## Ta₅VPd₄ (Cmmm, #65)
rev-vdW-DF2 results
remark: doubtful: it includes the strain energy of another functional's geometry
ΔE_f: -0.28 eV per atom